MoP (space group P-6m2, #187), interstitial C diffusion, C adjacent to 1 P and 1 Mo at the highest saddle of the three-dimensional diffusion path, with host P shifted out of lattice positions / r2SCAN / q_Bader(C) -1.53 e / QTAIM atomic basin volume of C 10.6 Å3
4H-CSi, Cd replacing Si (CdSi), 4H phase, q = -2, Si lattice site with 4 Si–C distances of 1.88–1.89 Å / r2SCAN (remark: such values missed their lab check) / mean C 1s BE shift vs. defect-free bulk in the initial-state approximation (3 atoms 2.2 Å from the defect centre, lower-valued of 2 groups at this distance) -1.73 eV / initial-state ΔEB(C 1s) w.r.t. perfect crystal (one atom at r = 2.2 Å from defect center, higher-valued of 2 site types at this r) -1.62 eV
pristine (111) facet of Ir, ordered monolayer of the thiol C6H6S (R-SH → RS* + ½ H2, R = phenyl), 5.24 × 10¹⁴ molecules/cm², 2 per cell / rev-vdW-DF2 (remark: not checked against measurements) / bare-substrate work function 5.79 eV
zincblende GeSi (space group F-43m, #216), Nb replacing Si (NbSi), an ordered alloy, charge 0, spin 1/2, about D2d symmetry, nucleus: Nb with 4 Ge at 2.54 Å, part of the defect and with the most spin / DD-PBE0 on HSE06 geometries (remark: transition-metal guests' couplings missed their lab check; the orbital term is left out, and may be large) / dipolar ⁹³Nb hyperfine coupling T (A∥ = A_iso + 2T) -64.6 MHz
gas-phase dissociative electron attachment e⁻ + VCl3(OSiMe3) → VCl3 + OSiMe3⁻ / PBE0-D3(BJ)//ωB97X-D3(BJ) (remark: not checked against measurements) / thermochemical reaction threshold ΔE(0 K) 1.18 eV
bare monoclinic HfO2(001), ordered monolayer of the carboxylic acid C7HF5O2 (R-COOH → RCOO* + H*, R = pentafluorophenyl, H* on a surface anion), 3.79 molecules per nm², 2 per cell / rev-vdW-DF2 (remark: this kind of calculation missed its lab check; such tilts were far too large; includes a rearrangement of the surface) / average chain tilt angle with respect to the surface normal 29 degrees
hydrogen transfer from cyclo[C(CH3)CH2CH2CH2CH]* to the Al-terminated D0_23-ZrAl3(110) surface, giving cyclo[C(CH3)CH2CH2CHCH]* + H* / harmonic transition-state theory on RPBE//rev-vdW-DF2 (remark: the reactant is unbound in this method, so this means little) / lg(k_fwd/s⁻¹) at 200 °C 2.4 / lg(k_fwd/s⁻¹) at 300 °C 4.3 / lg(k_fwd/s⁻¹) at 400 °C 5.6
gas-phase oxidative addition Cu(hfac) + CH3OH → CuH(CH3O)(hfac), hfac: hexafluoroacetylacetonate / PW6B95-D3(BJ)//ωB97X-D3(BJ) (remark: the same calculation in ωB97M-V missed its lab check on activation energies; the saddle lies below the product) / enthalpy of activation at 298 K (singlet pathway, from separated reactants) 119.5 kJ/mol
solid Al2O3 (space group R-3c), etch reaction 1/2 Al2O3(s) + 3 HCl(g) + NMe3(g) → AlCl3(NMe3)(g) + 1.5 H2O(g) / RPBE//r2SCAN+rVV10 (remark: only r2SCAN+rVV10 has a lab check's verdict) / energy of the overall reaction per atom removed -0.83 eV
Ga2O3 in the amorphous phase, O atom (bonded to 3 Ga; 2.88 Å from the defect) at interstitial H (charge -1; as a hydroxyl; nearest metals Ga at 2.5 Å, Ga at 2.6 Å, Ga at 2.9 Å, Ga at 3.2 Å and Ga at 3.2 Å) / LAK on r2SCAN geometries (remark: such values missed their lab check; a learned potential made the glass; it may ionize in a larger cell; metals trap two of the electrons) / oxygen-17 quadrupolar coupling C_Q 4.65 MHz
outward diffusion of P at the Al/Sc-terminated Al3Sc(111) surface, 1.1 P atoms/nm², from its most stable site 2.15 to 4.3 Å deep to that up to 2.15 Å deep / BEEF-vdW on rescaled rev-vdW-DF2 geometries (remark: not checked against measurements; a host atom moved far off its site; metastable, as a structure with a displaced host atom lies over 1 eV lower; the saddle leads to a state with a displaced host atom; not the effective barrier, as the route passes a lower minimum that would trap the atom) / transition-state energy relative to the initial state, excluding zero-point energy 0.30 eV
perovskite BaTiO3 with 1 La and 1 Na both substituting for Ba per 8 formula units, minimum-energy arrangement among those tried, cell and ions relaxed to zero stress, Cm, pseudocubic directions a ≤ b ≤ c, single-domain state, fixed cell, 0 K / LDA (remark: the same calculation in r2SCAN+rVV10 missed its lab check; functionals disagree over twofold along one direction; the cell is polar, so this may be a frozen ferroelectric's response) / smallest eigenvalue of the static dielectric tensor 83.0 / intermediate principal static dielectric constant 161 / largest principal zero-frequency dielectric constant 322
GaInO4Zn, struck O lattice atom, layered, ordered Ga/Zn sites, lattice constants b < a < c, 2 Ga + 2 Zn neighbours, 182 atoms, T = 0 K, PKA direction [1 -0.3 -0.75], 42° from the nearest bond direction, impact parameter 0.3 Å on the O atom 2.6 Å along the path, single run with E_PKA = 24.8 eV / r2SCAN molecular dynamics (remark: may be off, as a trajectory didn't conserve energy well) / recoil atom kinetic energy after 28.01 fs 0.11 eV / recoil atom kinetic energy after 42.02 fs 2.16 eV / recoil atom kinetic energy after 62.42 fs 1.36 eV / recoil atom kinetic energy after 93.19 fs 0.74 eV / recoil atom kinetic energy after 138.79 fs 0.15 eV / recoil atom kinetic energy after 209.22 fs 0.15 eV
Si(111), with one OH on each top Si atom, ordered monolayer of the silanetriol C10H7F17O3Si (O-H* + R-Si(OH)3 → O-Si(OH)2R* + H2O, R = 1H,1H,2H,2H-perfluorodecyl), 2.23 × 10¹⁴ molecules/cm², 2 per cell / r2SCAN+rVV10 on rev-vdW-DF2 geometries (remark: this kind of calculation missed its lab check; such changes were mostly too negative; the silanes aren't cross-linked) / Φ_coated − Φ_uncoated (step in E_vac at zero band bending) 0.58 eV
MgO(100) (clean surface), surface Mg atom (bonded to 5 O, and to O of the adsorbate; level with the adsorbate-free surface's top heavy atom; one of 2 alike) beside intact adsorbed CoCp(CO)2, adsorption density 0.71 nm⁻² / r2SCAN ΔSCF on r2SCAN+rVV10 geometries (remark: its lab check passed, but had no case like this; its calibration, in a metal, may not carry over) / Mg 2p3/2 core-level binding energy (CLBE, from the surface's pre-adsorption vacuum level, aligned to one measured peak) 53.77 eV
a-ZrO2 on a-Al2O3, O atom (bonded to 3 Zr at 1.99 to 2.24 Å; 2.4 Å from the defect's centre; 0.7 Å into the amorphous ZrO2 from the interface) at an O vacancy (charge -1; spin moment 1 μB; 1.9 Å into the amorphous ZrO2 from the interface) in a stack / PBEsol ΔSCF on HSE06 geometries (remark: atoms' shifts narrowly missed their lab check; one small model of the interface; the mean of any spin-split line) / O 1s core-level shift with respect to the mean binding energy in the interior of a-ZrO2 without the defect -0.11 eV
Ru(0001)-(2×2) with 0.25 ML of O in hcp sites, N atom (bonded to 2 H and C, and to Ru of the surface) of intact adsorbed (3-aminopropyl)triethoxysilane, adsorption density 0.57 nm⁻² / PBEsol ΔSCF on r2SCAN+rVV10 geometries (remark: its lab check passed, but had no case like this) / N 1s core-level binding energy (CLBE, Fermi-level reference, aligned to one measured peak) 399.70 eV
α-quartz SiO2(10-10) with 7.6 vicinal silanols per nm², after adsorbing 0.8 HCl per nm², 1.31 nm² cell / r2SCAN+rVV10 / mean net atomic charge (Bader) of added Cl with 1 H neighbors -0.44 e / d_Cl-H (avg.), added Cl bound to 1 H 1.335 Å
rhombohedral Bi2Te3, Sr replacing Bi (SrBi) / r2SCAN+rVV10 with HSE06 band edges + a hydrogenic model with r2SCAN's band mass (remark: spin-orbit coupling matters here, and is left out; this method missed its lab check) / (0/-) thermodynamic transition level above the valence band edge 0.00 eV / (0/-) thermodynamic transition level below the conduction band edge 0.84 eV
amorphous indium gallium zinc oxide with an atomic ratio of In:Ga:Zn = 3:1:1, In atom (with a share of the trapped electrons; neighbours O at 2.11, 2.16, 2.16 and 2.20 Å; nearest metal Zn at 2.58 Å; 2.67 Å from the defect) at interstitial H (charge -1; as a hydroxyl; nearest metals Ga at 2.5 Å, In at 2.6 Å, In at 2.7 Å, Zn at 2.8 Å and In at 2.8 Å) / r2SCAN ΔSCF (remark: not checked against measurements; a learned potential made the glass; it may ionize in a larger cell; metals trap two of the electrons, and in HSE06 such forms are almost never as stable as charge +1; without the cell's charged background, about 0.2 eV higher per unit of positive charge) / In 3d core-level binding energy shift relative to the In average in the defect-free film -0.67 eV
reactant complex of the gas-phase protolysis WH(CH3O)Cp2 + CH3OH → W(CH3O)2Cp2 + H2, singlet state / PW6B95-D3(BJ)//ωB97X-D3(BJ) (remark: not checked against measurements) / enthalpy minus the summed enthalpies of the isolated reactants, all at 298 K -43.6 kJ/mol
(La, Ta):HfO2, antipolar orthorhombic Pbca, La/(all cations) = 6.25%, Ta/(all cations) = 6.25%, on a (001) polar-phase template at +2% epitaxial strain, in its own energetically favored orientation, one Hf28La2Ta2O64 quasirandom configuration / r2SCAN (remark: not checked against measurements) / minimum pseudocubic lattice parameter 4.965 Å / intermediate pseudocubic lattice constant 5.171 Å / long-axis lattice parameter of the pseudocubic cell 5.379 Å
a bilayer of HfSSe (S-Hf-Se from the bottom) on HfSSe (Se-Hf-S from the bottom) midway between AcB CbA and AcB AcB stacking, sites lettered from the bottom, anions in capitals / LDA (remark: not checked against measurements) / relative energy with respect to AcB CbA stacking -5.33 meV per unit cell / van der Waals gap (distance between facing atomic planes) 2.986 Å
tetragonal PbZr0.5Ti0.5O3(001) thin film (space group P4mm) with rhodium (001) top and bottom electrodes shorted together, 17 cation planes, (Zr,Ti)O2 outer planes, ordered alloy, electrodes of fcc Rh strained to the film lattice, abrupt interfaces and one polar domain / RPBE on r2SCAN+rVV10 geometries (remark: the same calculation in r2SCAN+rVV10 missed its lab check; the electrode is strained by up to 6.0%; includes any change in the interface's bonding) / change in electron Schottky barrier height on polarization reversal (P away from minus toward the electrode) 0.90 eV